DFT results

| compound | case | method | remark | ⁶⁷Zn quadrupolar coupling constant C_Q [MHz] | asymmetry parameter η of the electric field gradient tensor |
|---|---|---|---|---|---|
| a-InGaZnO<sub>4</sub> | Zn atom (neighbours O at 1.91, 1.96 and 2.02 Å; H at 1.76 Å; nearest metal Ga at 2.93 Å; 1.76 Å from the defect) at an O vacancy holding one H (charge +1; as H on metal; the missing O was bonded to 2 In, 1 Ga and 1 Zn; nearest metals In at 2.0 Å, Zn at 2.1 Å, Ga at 2.2 Å, In at 2.8 Å and Zn at 3.2 Å) | LAK on r²SCAN geometries | such values missed their lab check; a learned potential made the glass | -21.4 | 0.76 |